Simulation summary

Formula; Symmetry; System; Functional; Surface formation energy [J/m2]
Zr3Ir (101) surface; I-42m, tetragonal; 12.5 Å slab; PET-MAD-S 1.6 (machine-learned potential); 1.9